First-principles data

Task: estimate the DFT (LDA) result for neutral Vac_Ag (site 3 of 3) in monoclinic Mg6Ag5Sn in C2/m, No. 12 (24-atom cell, from the pure elements) (remark: doubtful: it includes the strain energy of another functional's geometry).
Answer: formation energy E_f 0.69 eV

Q: What does mBEEF give for neutral Vac_Al (site 2 of 3) in tetragonal Sr2MgAu3Al4 in P-4m2, No. 115 (30-atom cell, from the pure elements) (remark: doubtful: it includes the strain energy of another functional's geometry)?
A: The formation energy E_f is 1.72 eV.

Q: What does r²SCAN+rVV10 give for neutral Ti_Zr in monoclinic Zr2TiSn2Se10 in C2/m, No. 12 (30-atom cell, from the pure elements) (remark: doubtful: it includes the strain energy of another functional's geometry)?
A: The formation energy E_f is 0.84 eV.

Q: What does r²SCAN+SOC give for neutral Sb_Ti in tetragonal TiV5Sb2 in P-4m2, No. 115 (32-atom cell, from the pure elements) (remark: doubtful: it includes the strain energy of another functional's geometry)?
A: The formation energy E_f is 2.76 eV.